Calculations on Pd4Cu3Ge [I4/mmm] (+2.4% biaxial strain in the (001) plane, other dimensions held) with MACE-MPA-0 (machine-learned potential) yield an energy relative to the unstrained cell of 13.78 meV/atom and a mean in-plane stress, positive in tension of 6.175 GPa.

Calculations on AgZn<sub>5</sub> [Cmmm] (biaxial ε<sub>∥</sub> = +1.2%, (001) plane) with PET-OMat-S (machine-learned potential) yield an energy relative to the unstrained cell of 0.378 meV/atom and a mean in-plane stress, positive in tension of 0.279 GPa.

With r2SCAN, we obtain for CuPPt<sub>5</sub> [P4/mmm] (biaxially strained by +1.5% in the (001) plane, cell otherwise fixed) (remark: doubtful) an energy relative to the unstrained cell of 10.55 meV/atom.

With r2SCAN, we obtain for CaCuFeGe<sub>2</sub> [I-4m2] (biaxial ε<sub>∥</sub> = -1.2%, (001) plane) (remark: not the ground state; doubtful) an energy relative to the unstrained cell of 1.911 meV/atom and a mean in-plane stress, positive in tension of -1.282 GPa.

With MS1, we obtain for Na<sub>2</sub>O<sub>6</sub>SeZr [R-3] (biaxial ε<sub>∥</sub> = +1%, (0001) plane) an energy relative to the unstrained cell of 0.641 meV/atom and a mean in-plane stress, positive in tension of 2.736 GPa.

With SevenNet-0 (machine-learned potential), we obtain for Co<sub>2</sub>FeGa<sub>3</sub> [P4/mmm] (biaxial ε<sub>∥</sub> = +1%, (001) plane) an energy relative to the unstrained cell of 1.175 meV/atom and a mean in-plane stress, positive in tension of 1.541 GPa.

With r2SCAN, we obtain for Sb<sub>2</sub>TaTi<sub>5</sub> [P-4m2] (uniaxial ε_[001] = +2%, ε<sub>⊥</sub> = 0) an energy relative to the unstrained cell of 4.611 meV/atom and a uniaxial stress, positive in tension of 4.332 GPa.

Calculations on O<sub>2</sub>Si [P6<sub>3</sub>22] (uniaxial ε_[1-100] = -3%, ε<sub>⊥</sub> = 0) with non-SCC DFTB (tight binding) yield an energy relative to the unstrained cell of 3.309 meV/atom and a uniaxial stress, positive in tension of -2.440 GPa.

With PET-MAD-S 1.6 (machine-learned potential), we obtain for MoAs2 [C2/m] (+1% biaxial strain in the (010) plane) an energy relative to the unstrained cell of 2.738 meV/atom and a mean in-plane stress, positive in tension of 2.408 GPa.

Calculations on Cs2PdF3Br [Amm2] (-1.5% biaxial strain in the (001) plane) with r2SCAN yield an energy relative to the unstrained cell of 1.592 meV/atom and a mean in-plane stress, positive in tension of -0.566 GPa.

With PBEsol, we obtain for CoTa<sub>2</sub> [I4/mcm] (uniaxial ε_[110] = +3%, ε<sub>⊥</sub> = 0) an energy relative to the unstrained cell of 13.80 meV/atom and a uniaxial stress, positive in tension of 9.509 GPa.

Calculations on Co<sub>2</sub>La<sub>2</sub>Mg [Cmmm] (-2.4% strain applied along the [001] axis) with SevenNet-l3i5 (machine-learned potential) yield an energy relative to the unstrained cell of 1.704 meV/atom and a uniaxial stress, positive in tension of -0.943 GPa.